{"formula": "Pd2OCl2", "sg": "I41/amd", "case": "neutral Cl vacancy, 30-atom cell", "xc": "GGA-PBEsol", "remark": "doubtful: the moment doesn't fit the electron count, so bands are partly filled on this k-mesh", "net spin magnetic moment per cell [μB]": 0.555, "maximum atom-resolved spin moment [μB]": 0.104}
{"formula": "Ba3NiO4", "sg": "R-3c", "case": "Se substituting for Ni, 1 in 4", "xc": "rMS-RPBEl", "net spin magnetic moment per cell [μB]": 6, "maximum atom-resolved spin moment [μB]": 1.408}
{"formula": "UV2O6", "sg": "P-31m", "case": "neutral Vac(V), supercell of 27 atoms", "xc": "r²SCAN", "net spin magnetic moment per cell [μB]": 7, "maximum atom-resolved spin moment [μB]": 1.202}
{"formula": "CsRbBrI", "sg": "P4/mmm", "case": "S(Br), 1/8 substitution", "xc": "LDA", "net spin magnetic moment per cell [μB]": 1, "maximum atom-resolved spin moment [μB]": 0.893}
{"formula": "SnGe3Si2N8", "sg": "R-3m", "case": "neutral V(Si), supercell of 56 atoms", "xc": "optB88-vdW", "remark": "doubtful: the moment doesn't fit the electron count, so bands are partly filled on this k-mesh", "net spin magnetic moment per cell [μB]": 3.444, "maximum atom-resolved spin moment [μB]": 0.476}
{"formula": "Hf2SnSe6", "case": "vanadium substitutional on Sn in a sheet, 1/4 substitution", "xc": "r2SCAN+rVV10", "net spin magnetic moment per cell [μB]": 1, "maximum atom-resolved spin moment [μB]": 1.148}
{"formula": "L12 Ni3Al", "case": "Sb(Al), 1/8 substitution", "xc": "r²SCAN", "remark": "doubtful", "net spin magnetic moment per cell [μB]": 6.27}
{"formula": "K2CuIrH6", "sg": "P-3m1", "case": "neutral V(Cu), supercell of 60 atoms", "xc": "r²SCAN", "net spin magnetic moment per cell [μB]": 1, "maximum atom-resolved spin moment [μB]": 0.294}
{"formula": "Zr3S2Se4", "sg": "P3m1", "case": "P(S) (site 2 of 2), 12.5% P doping", "xc": "LDA", "remark": "doubtful", "net spin magnetic moment per cell [μB]": 0.281, "maximum atom-resolved spin moment [μB]": 0.055}
{"formula": "Rb2SrCdAs2", "sg": "P-4m2", "case": "neutral V(Rb), supercell of 24 atoms", "xc": "DD-r2SCANH", "net spin magnetic moment per cell [μB]": 1, "maximum atom-resolved spin moment [μB]": 0.337}
{"formula": "MgZn7S4Se4", "sg": "P1", "case": "Cu(Zn) (site 2 of 7), 1/14 substitution", "xc": "r2SCAN+D3(BJ)-ATM", "remark": "doubtful", "net spin magnetic moment per cell [μB]": 0.282, "maximum atom-resolved spin moment [μB]": 0.104}
{"formula": "RbSnCl3", "sg": "R-3", "case": "Tl(Sn), 12.5% Tl doping", "xc": "r2SCAN+D3(BJ)", "net spin magnetic moment per cell [μB]": 1, "maximum atom-resolved spin moment [μB]": 0.073}
{"formula": "In4Al3PAs6", "sg": "R3m", "case": "neutral Al(As) (site 3 of 6), supercell of 42 atoms", "xc": "LDA", "remark": "doubtful: the moment doesn't fit the electron count, so bands are partly filled on this k-mesh", "net spin magnetic moment per cell [μB]": 0.549, "maximum atom-resolved spin moment [μB]": 0.146}
{"formula": "BaSnO3", "sg": "I4/mcm", "case": "N(O) (site 2 of 2), 1/18 substitution", "xc": "HLE16", "net spin magnetic moment per cell [μB]": 1.001, "maximum atom-resolved spin moment [μB]": 0.723}
{"formula": "Ba3SrTa2O9", "sg": "P-3m1", "case": "Zn(Ta), 1/4 substitution", "xc": "optPBE-vdW", "net spin magnetic moment per cell [μB]": 3, "maximum atom-resolved spin moment [μB]": 0.520}
{"formula": "Cs3CuF6", "sg": "P-1", "case": "neutral F vacancy (site 3 of 3), 30-atom cell", "xc": "r2SCAN+D4", "net spin magnetic moment per cell [μB]": 5, "maximum atom-resolved spin moment [μB]": 1.219}
{"formula": "Cu2HgI4", "sg": "P-42m", "case": "neutral H(i), supercell of 28 atoms", "xc": "BLYP", "net spin magnetic moment per cell [μB]": 1, "maximum atom-resolved spin moment [μB]": 0.224}
{"formula": "AgCu4F8", "sg": "C2/m", "case": "neutral Cu vacancy (site 2 of 2), 26-atom cell", "xc": "r²SCAN", "net spin magnetic moment per cell [μB]": 6.827, "maximum atom-resolved spin moment [μB]": 0.783}
{"formula": "Ra2YOsO6", "sg": "I4/mmm", "case": "neutral Y-on-Os antisite, 40-atom cell", "xc": "r2SCAN+rVV10", "remark": "not the ground state", "net spin magnetic moment per cell [μB]": 7, "maximum atom-resolved spin moment [μB]": 1.212}
{"formula": "Sr2AlO3H", "sg": "I4mm", "case": "neutral Sr vacancy (next to 4 H and 5 O), 35-atom cell", "xc": "LDA", "remark": "doubtful: the moment doesn't fit the electron count, so bands are partly filled on this k-mesh", "net spin magnetic moment per cell [μB]": 0.846, "maximum atom-resolved spin moment [μB]": 0.081}
{"formula": "Rb4Au2SbBi", "sg": "Amm2", "case": "neutral V(Sb), supercell of 32 atoms", "xc": "r²SCAN", "remark": "doubtful", "net spin magnetic moment per cell [μB]": 0.994}
{"formula": "RbZn2BO3Br2", "sg": "R32", "case": "Se(Br), 1/8 substitution", "xc": "GGA-PBEsol", "net spin magnetic moment per cell [μB]": 1, "maximum atom-resolved spin moment [μB]": 0.499}
{"formula": "Na2BeGeSe4", "sg": "I-4", "case": "Bi(Ge), 1/4 substitution", "xc": "PBEsol+D3(BJ)", "net spin magnetic moment per cell [μB]": 0.925, "maximum atom-resolved spin moment [μB]": 0.110}
{"formula": "AgCu2MnSe4", "sg": "I-42m", "case": "S(Se), 6.25% S doping", "xc": "HSE", "net spin magnetic moment per cell [μB]": 8.008, "maximum atom-resolved spin moment [μB]": 3.727}